With r²SCAN+rVV10, we obtain for MgZr<sub>5</sub>N<sub>6</sub> (space group No. 164) a volume of 11.8 Å³ per atom.